DFT results

[rev-vdW-DF2] hydroxylated (101) face of α-cristobalite SiO2 with 4.9 OH nm⁻² present as single silanols, band of the bend of OH bonded to Si (one mode per cell) at the reacting site after the step O-HfCl(OH)2* + H2O → O-Hf(OH)3* + HCl (earlier: HfCl4 binds at O-H and loses Cl as HCl, then H2O replaces the grafted group's Cl with OH, releasing HCl (twice)), 1.6 nm² per periodic cell (remark: not checked against measurements; the product may have lower forms): out-of-plane IR intensity per cell = 24 km/mol